According to optB88-vdW, KCl has a theoretical minimum direct band gap of 5.282 eV. In experiments on it, the band gap is 8.4 eV (direct).
At the TPSS level, B6PSb5 [P3m1] shows a mean atomic volume of 17.2 Å^3/atom.
At the SevenNet-l3i5 (machine-learned potential) level, Ca₂In₂O₅ [Pmm2] shows a modulus of rigidity (Hill average) of 32.38 GPa, a Young's modulus E in the Hill approximation of 86.07 GPa, an E − E(Ima2) of 43.07 meV per atom, a Hill-averaged Poisson ratio of 0.329, a longitudinal wave speed c_L in a polycrystal of 5.335 km/s and an isotropic aggregate V_S of 2.692 km/s.
According to PBEsol, Cs₂YAgCl₆ [P4/mmm] (P4/mmm order with 33% unlike pairs) has an energy relative to the Fm3̄m ordering of 47.93 meV per atom.
According to LDA, anatase-type ZrO2 [I41/amd] (-2% biaxial strain in the (110) plane) has a total energy per atom referenced to zero strain of 5.990 meV per atom and a mean in-plane normal stress in the tension-positive convention of -3.463 GPa.
According to rVV10, Ge₂SbGaTe₅ [P3m1] (P3m1 order with 40% unlike pairs) has a density of states within about 0.4 eV of the Fermi energy of 0.392 states/eV per atom and a relative energy taking the P3m1 atomic ordering with 20% unlike-species pairs as zero of -1.002 meV per atom.
At the PBEsol level, ScInO₃ [R32] shows a theoretical minimum direct band gap of 3.111 eV.
At the rev-vdW-DF2 level, graphite (C) [P6₃/mmc] (-1.6% biaxial strain in the (0001) plane) shows an a-axis lattice constant of 2.426 angstrom, a unit-cell edge length c of 6.617 angstrom, a volumetric mass density of 2.365 g/cm^3, a mean nearest-neighbor separation of 1.401 angstrom, a distance from carbon to the closest atom in its first coordination shell of 1.401 angstrom and a longest C–neighbour distance in the first coordination sphere of 1.401 angstrom. In experiments on unstrained C (graphite, P63/mmc), a = 2.461, c = 6.709 Å. In experiments on unstrained C (lonsdaleite (hexagonal diamond), P63/mmc), the density is 3.51 g/cm³ (calculated density).